Within HSE06, a Bi_{Ge}-P_{Ge} pair in germanium-I (at the measured lattice, charge +1, spin 1/2, about Cs symmetry, nucleus: Ge with 4 Ge at 2.44 to 2.45 Å, 10.46 Å from the atom with the most spin, mean of 2 alike) (remark: this charge is never the stable one; the isotropic part lacks core polarization) is found to have a ⁷³Ge principal hyperfine coupling constant of smallest magnitude of -9.47 MHz, a ⁷³Ge A-tensor principal component (second largest in magnitude) of -9.69 MHz and a principal ⁷³Ge HFCC of greatest magnitude of -10.7 MHz.